First-principles data

We ran HSE on Al4SiC4 (Pnma) (temperature: 300) and found that its average isotopically pure lattice thermal conductivity at 300 K (BTE, HSE06) is 21.28 W m-1 K-1, its 4-phonon scattering normalised by total scattering for heat-transporting modes at 300 K (phonon Boltzmann equation, HSE06 hybrid DFT) is 4.6 % and its MFP below which phonons contribute 50% of κ_lat at 300 K (HSE06, BTE) is 74.5 nm.
We ran HSE06+D3 on Sb8Te9 (R-3m) (remark: without scattering by electrons) and found that its average isotopically pure lattice thermal conductivity at 300 K (BTE, HSE06) is 1.98 W m-1 K-1.
We ran HSE06+D3 on the lithium mercury vanadium oxide LiHgVO4 (P-42_1m, #113) and found that its average isotopically pure lattice thermal conductivity at 300 K (BTE, HSE06) is 3.19 W m-1 K-1 and its bulk-normalised phonon thermal conductivity κph/κph,bulk at grain size d = 50 nm and T = 300 K (HSE06) is 75.5 %.
We ran HSE on the magnesium vanadium oxide MgV3O7 (Pnma, #62) (remark: without scattering by spins) and found that its average isotopically pure lattice thermal conductivity at 300 K (BTE, HSE06) is 2.68 W m-1 K-1.
When GeSe2 (R-3m, #166) (temperature: 300) is calculated with HSE06+D3 (remark: k-mesh untested), the average isotopically pure lattice thermal conductivity at 300 K (BTE, HSE06) is 6.04 W m-1 K-1.
When InGeTe3 (P-31m) is calculated with HSE06+D3, the average isotopically pure lattice thermal conductivity at 300 K (BTE, HSE06) is 1.65 W m-1 K-1.